Calculated properties

| Crystal | Space group | Case | Functional | Remark | Result |
|---|---|---|---|---|---|
| Au2Ag3NiIn2 | Amm2 | - | PBEsol | - | lowest zone-center optical phonon frequency (negative if imaginary) 45.49 1/cm |
| CsF₆GeLi | No. 149 | - | PBEsol | - | lowest zone-center optical phonon frequency (negative if imaginary) 51.54 1/cm; average high-frequency dielectric constant 2.009; n_avg (long-wavelength limit, mean over directions) 1.417; signed birefringence (nε − nω) 0.012 |
| C₈H₆O₄ | No. 2 | at 4 GPa | HSE06+D3(BJ) | - | lowest zone-center optical phonon frequency (negative if imaginary) 83.22 1/cm |
| GeMn₂Se₄ | No. 121 | - | PBEsol | - | lowest zone-center optical phonon frequency (negative if imaginary) 46.84 1/cm |
| Ti2RuCoSb2 | R3m | - | SevenNet-0 (machine-learned potential) | - | lowest zone-center optical phonon frequency (negative if imaginary) 66.06 1/cm |
| In₅P₂Sb₃ | No. 71 | - | PBEsol | - | lowest zone-center optical phonon frequency (negative if imaginary) 21.09 1/cm |
| CoIrLa | No. 74 | - | MACE-MPA-0 (machine-learned potential) | - | lowest zone-center optical phonon frequency (negative if imaginary) 59.12 1/cm |
| Fe4TiSi3 | P4/mmm | - | PBEsol | - | lowest zone-center optical phonon frequency (negative if imaginary) 207.9 1/cm |
| Sc2B3N5 | I-4m2 | - | PBEsol | - | lowest zone-center optical phonon frequency (negative if imaginary) -153.9 1/cm |
| BaPtSi₃ | No. 107 | ε_biax = -3% in the (001) plane | PET-OMAD-S (machine-learned potential) | - | lowest zone-center optical phonon frequency (negative if imaginary) 119.8 1/cm |
| N₂TaW | No. 187 | ε_biax = -2.4% in the (0001) plane | PET-OMat-S (machine-learned potential) | - | lowest zone-center optical phonon frequency (negative if imaginary) 119.1 1/cm |
| C₃H₅N₅ | No. 14 | at 2 GPa | rVV10 | - | lowest zone-center optical phonon frequency (negative if imaginary) 40.89 1/cm |
| Cu₂Rh₂Zn | No. 166 | - | PET-OMat-S (machine-learned potential) | - | lowest zone-center optical phonon frequency (negative if imaginary) 65.05 1/cm |
| AlCuNi₂ | No. 123 | - | r²SCAN | - | lowest zone-center optical phonon frequency (negative if imaginary) 182.0 1/cm |
| Cr₂U | No. 74 | - | LDA | - | lowest zone-center optical phonon frequency (negative if imaginary) 95.59 1/cm |
| Ga₃Ni₇ | No. 12 | - | PBEsol | - | lowest zone-center optical phonon frequency (negative if imaginary) 95.42 1/cm |
| HfTiN | P4/nmm | - | PBEsol | - | lowest zone-center optical phonon frequency (negative if imaginary) 128.6 1/cm |
| Ba₂In₄IrPt | No. 38 | - | PET-OMat-S (machine-learned potential) | - | lowest zone-center optical phonon frequency (negative if imaginary) 46.68 1/cm |
| Pt₄Se₈TaTe₂ | No. 156 | - | r²SCAN+D3(BJ) | - | lowest zone-center optical phonon frequency (negative if imaginary) 14.38 1/cm |
| Y3Ga2SiGe | Cm | - | HSE06 | - | lowest zone-center optical phonon frequency (negative if imaginary) 73.33 1/cm |
| Mn₃Se₄ | No. 227 | - | PBEsol | not the ground state | lowest zone-center optical phonon frequency (negative if imaginary) 64.55 1/cm |
| MgSbSe₃ | No. 148 | - | SevenNet-0+D3(BJ) (machine-learned potential) | - | lowest zone-center optical phonon frequency (negative if imaginary) -37.66 1/cm |
| AlN₅Zr₄ | No. 166 | - | MACE-MPA-0 (machine-learned potential) | - | lowest zone-center optical phonon frequency (negative if imaginary) 85.41 1/cm |
| Nb4C5 | I4/m | - | MACE-MPA-0 (machine-learned potential) | - | lowest zone-center optical phonon frequency (negative if imaginary) 122.9 1/cm |
| FePt4Pd4 | I4/mmm | - | EAM (force field) | - | lowest zone-center optical phonon frequency (negative if imaginary) 95.61 1/cm |
| GaInNb₂Pd₄ | No. 47 | - | SevenNet-l3i5 (machine-learned potential) | - | lowest zone-center optical phonon frequency (negative if imaginary) -79.55 1/cm |
| AlCNNb | No. 12 | - | MACE-MPA-0 (machine-learned potential) | - | lowest zone-center optical phonon frequency (negative if imaginary) 54.96 1/cm |
| BaCa₃Se₄ | No. 65 | - | PBEsol | - | lowest zone-center optical phonon frequency (negative if imaginary) 67.53 1/cm |
| tetragonal Heusler MnRh₂Sb | - | - | r²SCAN | - | lowest zone-center optical phonon frequency (negative if imaginary) 84.63 1/cm |
| MnPtY | No. 51 | - | PET-OMat-S (machine-learned potential) | not the ground state; doubtful: it relaxed to a cell whose proportions differ from the given one's by over 8% | lowest zone-center optical phonon frequency (negative if imaginary) 37.72 1/cm |
| Mg14Si5O24 | Pbam | +2% biaxial strain in the (001) plane | PBEsol | - | lowest zone-center optical phonon frequency (negative if imaginary) 101.9 1/cm |
| Hf₃In₂Ir₂MgNi | No. 38 | - | PBEsol | - | lowest zone-center optical phonon frequency (negative if imaginary) 85.49 1/cm |